Computed values

| Formula | Symmetry | Functional | Result |
|---|---|---|---|
| trigonal Bi4GaTe7 | P-3m1, #164 | r2SCAN+rVV10, for the best-conducting or the mean polarisation | photon energy for an interband contribution of 1 to the imaginary permittivity (light polarized along the best-conducting direction or polarization-averaged) 0.37 eV |
| AlB2-type B2Sc | - | r2SCAN, for the best-conducting or the mean polarisation | photon energy for an interband contribution of 1 to the imaginary permittivity (light polarized along the best-conducting direction or polarization-averaged) 1.24 eV; lowest plasmon excitation energy (polarization-averaged or polarized along the best-conducting direction) 1.40 eV |